Calculated properties

r²SCAN+rVV10 with HSE06 band edges run on tetragonal Cd₄TeSeS₂ (I-42m, #121), Fe replacing Cd, growth conditions most conducive to defect formation finished: defect formation energy at the valence band maximum (q = +1) = -0.32 eV, defect formation energy at the valence band maximum (q = 0) = 0.43 eV, defect formation energy at the valence band maximum (q = -1) = 2.68 eV
r²SCAN with HSE06 band edges run on orthorhombic Lu₃AlO₆ (Cmc2₁, #36), Lu interstitial, growth conditions most conducive to defect formation finished: defect formation energy at the valence band maximum (q = +3) = -4.85 eV, defect formation energy at the valence band maximum (q = +2) = -0.76 eV, defect formation energy at the valence band maximum (q = +1) = 3.13 eV, defect formation energy at the valence band maximum (q = 0) = 8.45 eV, defect formation energy at the valence band maximum (q = -1) = 14.26 eV, defect formation energy at the valence band maximum (q = -2) = 19.45 eV
r²SCAN+U run on monoclinic Zn₂MnTa₂O₈ (C2/c, #15), (100) face, Zn termination above O finished: mean tensile surface stress (τ11 + τ22)/2 = -1.9 N/m
HSE06 hybrid DFT run on gallium nitride (GaN), Cu replacing Ga finished: PL band width W(300 K) for electron capture by the 0 state = 0.42 eV
r²SCAN+rVV10 run on TlSe-type In₀.₅Ga₀.₅Se (I4/mcm, #140), (101) face, Se termination above InGa finished: mean tensile surface stress (τ11 + τ22)/2 = -0.3 N/m
r2SCAN meta-GGA run on tetragonal CaSi₃ (I4/mmm, #139), (001) face, half a layer of Ca termination above Ca finished: electron work function = 2.3 eV
r²SCAN with HSE06 band edges run on hexagonal La₃ZnAlS₇ (P6₃, #173), vacant S site, Wyckoff 6c, x = 0.1, y = 0.58, z = 0.27 (remark: further charges may be stable) finished: ZPL energy for hole capture by the 0 charge state = 2.03 eV, relaxation energy E_rel (hole capture, initial charge 0) = 0.80 eV, avg. phonon energy (h⁺ capture at q = 0) = 33 meV, HR factor S, lower limit (h⁺ capture, charge state 0) = 24.1, classical barrier for nonradiative hole capture in charge state 0 = 0.47 eV, peak photon energy emitted if hole capture by the 0 charge state is radiative = 1.23 eV
r²SCAN+rVV10 run on monoclinic SnMoO₂ (C2/m, #12), (001) face, half a layer of Sn termination above O finished: electron work function = 3.9 eV
HSE06 hybrid DFT run on hexagonal GdHIBr (P6₃mc, #186) finished: calculated band gap of the monolayer = 4.38 eV
r²SCAN+U run on orthorhombic Ag₂ZnFeF₇ (Imma, #74), (110) face, half a layer of F termination above F and F, from the bulk band edges finished: E_vac − E_VBM = 6.6 eV
r2SCAN meta-GGA run on orthorhombic TiTaO₄ (Cmmm, #65), (100) face, O termination above TiTaO₂ finished: mean tensile surface stress (τ11 + τ22)/2 = 3.9 N/m
r2SCAN meta-GGA run on cubic cobalt antimony sulfide (CoSbS) (P2₁3, #198), (210) face, Co termination above Sb₂S₂ finished: outward relaxation of surface Co atoms relative to the slab center = -1.28 angstrom